First-principles data

Q: What does PBEsol+SOC give for Pt2Cu3Ni3 in Fmmm (remark: doubtful: it includes the strain energy of another functional's geometry)?
A: The enthalpy of mixing ΔH_mix from the Pm-3m end members PtNi3 and PtCu3 is 37.74 meV per atom.